First-principles data

compound; method; remark; transition-state energy relative to the isolated atom, for passage through the sheet [eV]; transition-state energy of through-layer migration, bulk lithium as reference [eV]; energy of the penetration transition state referenced to the adatom on the pristine sheet [eV]
single Li atom on S-deficient freestanding monolayer 1H-WS2, one S atom removed from the top surface; r2SCAN+rVV10; "this method missed its lab check; the path crosses beside the opening"; 2.94; 4.56; 4.39